Simulation summary

r2SCAN meta-GGA run on Nb10Mo2C11 (Cm) finished: net magnetic moment = 0.00 μB per atom
r2SCAN+rVV10 run on (100)-oriented OsTeS surface (P2₁3, No. 198) finished: ionization potential = 5.02 eV
r2SCAN+rVV10 run on HgZn₃O₄ (P2₁, No. 4) finished: formation energy = -1.30 eV per atom
r2SCAN+D4 run on SbAsSeS₂ (P2₁/c, No. 14) finished: formation energy = -0.23 eV per atom
vdW-DF3-opt2 run on Sr₆Pb₁₂(OH)₄S₁₅Br₂ (C2/m, No. 12) finished: net magnetic moment = 0.00 μB per atom
r2SCAN meta-GGA run on Ba₃In₂O₅Cl₂ (I4/mmm, No. 139) finished: density = 5.79 g/cm³, energy above competing phases = -4 meV/atom, cohesive energy = 4.81 eV/atom
r2SCAN+rVV10 run on beryllium aluminate (Fd3̄m, No. 227) finished: net magnetic moment = 0.00 μB per atom
r2SCAN meta-GGA run on Ca₂MgRe₃ (P6₃/mmc, No. 194) finished: theoretical band gap = 0.00 eV